## Sr2SiF8 (001) surface (C2/m, monoclinic), 8.7 Å thick
HSE06 hybrid DFT results
ionization energy: 7.79 eV

## VAgCs2S4 (010) surface (Fddd, orthorhombic), 17.4 Å thick
HSE06 hybrid DFT results
ionization energy: 4.99 eV

## Co2P2O7 (C2/m), (110) surface, 15.0 Å film
r2SCAN meta-GGA results
remark: doubtful: the cell isn't fully relaxed
ionization energy: 6.24 eV

## IrTaO4 (100) surface (C2/m, monoclinic), 11.9 Å thick
r2SCAN meta-GGA results
ionization energy: 6.55 eV

## AcSCl (110) surface (F-43m, cubic), 17.2 Å thick
HSE06 hybrid DFT results
ionization energy: 5.61 eV

## ordered ZrSe1.5Te0.5, 2D form
HSE06 hybrid DFT results
ionization energy: 5.53 eV

## PdCsO6I (11-20) surface (P312, trigonal), 7.7 Å thick
r2SCAN meta-GGA results
ionization energy: 6.16 eV

## pseudobrookite-type TiSc2O5 (001) surface, 20.0 Å thick
DFT (PBEsol) results
ionization energy: 7.40 eV

## SnCdS2 (11-20) surface (P6_3mc, hexagonal), 10.2 Å thick
HSE06 hybrid DFT results
ionization energy: 5.68 eV

## SrReO3 (C2/m), (100) surface, 12.3 Å film
DFT-LDA results
ionization energy: 3.50 eV

## Zn3CdSe3Te (11-20) surface (P3m1, trigonal), 6.2 Å thick
HSE06 hybrid DFT results
ionization energy: 6.14 eV

## Zn3Be2SSe4 (010) surface (Cm, monoclinic), 7.6 Å thick
HSE06 hybrid DFT results
ionization energy: 6.48 eV

## Cd5Se4Te (I-4), (100) surface, 9.7 Å film
DFT (PBEsol) results
ionization energy: 5.48 eV

## K2HgCl4 (C2/m), (010) surface, 10.4 Å film
HSE06 hybrid DFT results
ionization energy: 7.87 eV

## In2TeS (Pmn21), (110) surface, 12.5 Å film
AM05 results
ionization energy: 5.01 eV

## CsTlCu2Cl4 (I222), (010) surface, 11.9 Å film
HSE06 hybrid DFT results
ionization energy: 6.79 eV

## In2SrI4 (110) surface (C2/m, monoclinic), 13.3 Å thick
HSE06 hybrid DFT results
ionization energy: 5.76 eV

## Zn3Mg2SSe4 (010) surface (Cm, monoclinic), 6.0 Å thick
HSE06 hybrid DFT results
ionization energy: 6.49 eV

## Ga4InP4Sb (100) surface (Imm2, orthorhombic), 7.9 Å thick
HISS results
ionization energy: 5.80 eV

## InAsS3, neutral missing S atom (next to 1 As and 2 In) in a sheet, supercell size: 20 atoms
HSEsol results
remark: doubtful
ionization energy: 5.87 eV

## PtSn2Nb2S10 (Cm), sheet, 1 layer
DFT-LDA results
ionization energy: 5.96 eV

## UNa4O5 (001) surface (I4/m, tetragonal), 9.2 Å thick
PBEsol+U results
ionization energy: 4.14 eV

## trirutile-type Li2GeF6 (001) surface, 8.8 Å thick
HISS results
ionization energy: 11.07 eV

## SnW2S4Se2, 2D form
r2SCAN meta-GGA results
remark: doubtful
ionization energy: 5.76 eV

## Hg2SiTe4 (I-42m), (101) surface, 16.7 Å film
r2SCAN meta-GGA results
ionization energy: 5.40 eV

## Y2CBr2 (R-3m, rhombohedral), 2D form, number of layers: 2
r2SCAN+D3(BJ)-ATM results
ionization energy: 5.87 eV

## Hg3SSe2 (Cc), (010) surface, 6.4 Å film
DFT-LDA results
ionization energy: 5.45 eV

## ScLiF4 (001) surface (I4_1/a, tetragonal), 7.5 Å thick
r2SCAN+rVV10 results
ionization energy: 9.68 eV

## La2GeI2 (P-3m1, trigonal), 2D form, 1L
r2SCAN+D3(BJ) results
ionization energy: 5.07 eV

## CuNiC4N4, neutral C-on-N antisite in a sheet, supercell size: 20 atoms
MS-B86bl results
ionization energy: 5.97 eV

## Al4GaPSb4 (100) surface (Imm2, orthorhombic), 4.3 Å thick
TASK results
ionization energy: 5.53 eV

## Rb2TeBr4I2 (101) surface (I4/m, tetragonal), 19.1 Å thick
DFT (PBEsol) results
ionization energy: 5.86 eV